- the reaction SiH(CH3)3* → SiH(CH3)2* + CH3* on Ru(0001) precovered with 2.5 acac per nm², 1.59 nm² cell, acac: acetylacetonate: RPBE//rev-vdW-DF2 (remark: the saddle has no imaginary mode on a rigid slab; DFT didn't follow the whole path; an earlier saddle may be higher; the clean surface's cell may differ in width) TS energy shift, covered minus clean surface, gas-referenced 0.13 eV